DFT results

At the DFT-PBE level, Sc2YInAl2N6 (space group P1) shows a mean distance from Y to its 4 nearest neighbours of 2.288 Å.